Calculated properties

| crystal | space group | functional | span between the two doping limits [eV] |
|---|---|---|---|
| Mg3TeSe2 | Cmc2_1 | derived from HSE06, and from the study of doping limits (r2SCAN+rVV10, against HSE06's band edges) | 3.38 |
| HgGa4Sb4Te | R3m | derived from HSE06, and from the study of doping limits (r2SCAN, against HSE06's band edges) | 0.43 |